DFT results

1. aqueous cleavage of the Si-N bond of SiCl(OH)2-NHSiH3 (a cluster model of nitride with leftover Cl) by HO2⁻ (keeping its O-O bond), 3 additional explicit water molecules, 1 M etchant, associative mechanism: PBE0-D3(BJ)/SMD//B3LYP-D4 (remark: this method missed its lab check; ωB97M-V's Si-N barriers are far below those from measured etch rates) Gibbs energy of activation at 25 °C taken as the largest increase from the reactants or any preceding minimum 54.5 kJ/mol, log₁₀(k_TST/s⁻¹) per bond (25 °C, [etchant] = 1 M) 3.2
2. B3 (zinc blende) AlN substitutionally doped with 2.08 cation% Ca and 2.08 anion% O, 0 GPa, Al47CaN47O quasirandom supercell, single configuration: r2SCAN+rVV10 mean net Bader charge of Al 2.49 e, mean net Bader charge of Ca 1.42 e, mean net Bader charge of N -2.48 e, mean net Bader charge of O -1.74 e
3. amorphous In-Ga oxide (In:Ga = 2:1), Ga atom (neighbours O at 1.82, 1.84 and 1.90 Å; H at 1.57 Å; nearest metal In at 3.04 Å; 1.57 Å from the defect) at an O vacancy holding one H (charge +1; as H on metal; the missing O was bonded to 2 In and 2 Ga; nearest metals In at 1.9 Å, Ga at 2.0 Å, In at 2.1 Å, Ga at 2.9 Å and Ga at 3.6 Å): r2SCAN ΔSCF (remark: not checked against measurements; a learned potential made the glass; includes a lasting rearrangement of the glass; without the cell's charged background, about 0.2 eV higher per unit of positive charge) core-electron binding energy shift ΔCEBE of Ga 2p from the Ga mean in the defect-free film -0.09 eV
4. bare (111) surface of bixbyite In2O3, band of the Mo-Cl stretch of Cl bonded to Mo (one mode per cell) at the reacting site after the step MoO2Cl2 → MoO2Cl* + Cl*, slab model with a cell area of 1.8 nm²: r2SCAN+rVV10 (remark: not checked against measurements; other bonds also changed, which the equation doesn't show; noisy force constants; the product may have lower forms) infrared band strength per cell for out-of-plane polarisation 79 km/mol
5. reaction SiH2I2* → SiHI2* + H* on Si-terminated tetragonal MoSi2(112) precovered with 3.6 (Cp) per nm², periodic surface cell of 1.65 square nanometres: optB88-vdW//rev-vdW-DF2 (remark: the same calculation in rev-vdW-DF2 missed its lab check on clean surfaces' barriers; the layer rearranges into a higher form than its reference, and a lower one may exist; the search may have missed a lower arrangement of the layer; the barrier may be too low, as DFT didn't follow the whole path; the clean surface was searched harder than the layer; the clean surface's cell may differ in width) transition-state energy relative to that on the clean surface, both referenced to the gas phase 1.20 eV
6. isolated W atom on defective free-standing ML 1H-TaS2 (one V_S, upper S sublayer), at its most stable site: rev-vdW-DF2 z − z_mid, with z_mid the mid-plane of the sheet -1.35 angstrom, Bader charge on the W atom 0.57 e, Hirshfeld magnetic moment of W 0.14 Bohr magnetons, N↑ − N↓ 0.15 Bohr magnetons, minimum W–S separation 2.40 angstrom, minimum W–Ta separation 2.56 angstrom
7. gas-phase dissociative electron attachment e⁻ + LaCp2H → LaCpH + Cp⁻: ωB97M-V//ωB97X-D3(BJ) (remark: not checked against measurements) 0 K thermochemical threshold energy 2.68 eV
8. single niobium adatom on a bare NiAl(110) surface: r2SCAN+rVV10 (remark: this method missed its lab check on barriers) hopping diffusion barrier E_hop along the lowest-barrier direction 0.536 eV, adatom migration barrier for hopping in the second most favourable direction 0.798 eV
9. a shorted capacitor of polar (Pca21) HfO2 (111) between Re(0001) electrodes, 6 cation planes thick, hcp Re strained to fit the film, abrupt single-domain model, polarization counted from cubic fluorite: r2SCAN+rVV10 (remark: not checked against measurements) out-of-plane electric field E_film (negative if opposed to the polarization P) 1.3 MV/cm
10. TiSi2(001) (Strukturbericht C54, clean surface), surface Si atom (bonded to 3 Ti, and to O of the adsorbate; 0.1 Å above the adsorbate-free surface's top heavy atom) beside reacted SO2 (split into 2 × O (on Si and Ti) and S (on Si and Ti)), areal coverage of 0.64 per square nanometer: r2SCAN+rVV10 (remark: the thin slab distorts; the surface is metastable, as it has a lower form; other products may be lower) length of the shortest silicon–titanium bond 2.64 angstrom, longest Si-Ti bond distance 3.01 angstrom, r(Si_surf–O_ads) 1.69 angstrom
11. amorphous-phase InGaZnO4, H atom (neighbours Ga at 1.73 Å (which has 4 O), In at 2.05 Å (4 O); nearest O at 2.45 and 2.50 Å) at an O vacancy holding one H (charge 0; as H on metal; the missing O was bonded to 1 In, 1 Ga and 1 Zn; nearest metals Ga at 1.9 Å, Zn at 1.9 Å, In at 2.5 Å, Ga at 2.6 Å and In at 2.9 Å): r2SCAN (remark: not checked against measurements; a learned potential made the glass; it may ionize in a larger cell; this form is never the stable one in HSE06) isotropic hyperfine coupling a_iso(¹H) 46.7 MHz, principal hyperfine parameter Aii of ¹H (smallest in magnitude) 42.8 MHz, principal value of A(¹H) with the second-largest magnitude 44.5 MHz, strongest principal hyperfine coupling to the hydrogen-1 nucleus 52.7 MHz
12. 2H-aluminium nitride, Co(i) defect, -1 charge state, excluding phonon scattering by free carriers, isotropic average: PBEsol (partly with r2SCAN force constants) + T-matrix and Boltzmann transport (remark: the same calculation in r2SCAN missed its lab check on dopants that give free carriers; the defect's scattering is probably a little low; from a small supercell, whose images affect the defect strongly) κph (T = 300 K, n_def = 1 × 10¹⁷ cm⁻³) 312 W/mK, κph (T = 300 K, n_def = 1 × 10¹⁸ cm⁻³) 303 W/mK, phonon thermal conductivity at room temperature and a defect density of 1 × 10¹⁹ cm⁻³ 249 W/mK, κph (T = 300 K, N_def = 1 × 10²⁰ cm⁻³) 124 W/mK, κL at room temperature with 1 × 10²¹ defects/cm³ 40.9 W/mK